At the r²SCAN level, Mn on the Nb site in cubic BaNbO3 (with 25% manganese) shows a DOS near EF (about ±0.4 eV) of 0.202 states/eV per atom, a spin polarization P close to the Fermi level of -51.31 %, a net magnetic moment of the simulation cell (spin only) of 4 μB and a largest local magnetic moment (spin contribution) of 4.299 μB.
According to PBEsol+DMFT, a neutral Ga monovacancy (14-fold site) in YCo4Ga8 (No. 139) (26-atom host supercell) has a maximum PM-phase persistent d-shell moment of 0.228 μB and a max. instantaneous d moment of 1.410 μB.
At the r²SCAN+rVV10 level, a neutral interstitial O atom in Fe6PdNi5 (No. 65) (36-atom host supercell) shows a DOS near EF (about ±0.4 eV) of 0.605 states/eV per atom, a spin polarization P close to the Fermi level of -53.51 % and a largest local magnetic moment (spin contribution) of 3.014 μB.
At the GGA-PBEsol level, Ba2AuSb (No. 123) shows a DOS near EF (about ±0.4 eV) of 0.395 states/eV per atom.
At the MS0 level, a (0 1 0)-oriented ordered AlAs0.6Sb0.4 surface (No. 8) (4.2-Å-thick slab) shows a calculated lowest direct bandgap of 2.201 eV.
At the GGA-PBEsol level, Co on the Ni site in PdNi2S4 (No. 141) (on 1 of 8 sublattice sites) shows a substitutional energy of -0.52 eV.
At the HSE level, Nb6MoCr (No. 139) shows a calculated bandgap of 0.00 eV.
At the r²SCAN level, a (10-10)-oriented Ca4Pt3Ag surface (No. 166) (7.1-Å-thick slab) shows a γ_surf of 0.92 J m⁻².
According to HSE, neutral antisite N on the P sublattice in GaAl3N3P (No. 38) (64-atom host supercell, chemical potentials taken from the elemental phases) (remark: doubtful: it includes the strain energy of another functional's geometry) has a ΔEf of -2.90 eV.
According to HSEsol+SOC, the (100) surface of CaAuInGa (C2/m) (10.4 Å film) has a calculated bandgap of 0.00 eV.
According to r²SCAN+D3(BJ), a neutral As monovacancy in InAsO4 (No. 63) (36-atom host supercell) has a net magnetic moment of the simulation cell (spin only) of 1 μB and a largest local magnetic moment (spin contribution) of 0.309 μB.
At the BLYP level, D0c Pt3Al shows a DOS near EF (about ±0.4 eV) of 0.514 states/eV per atom.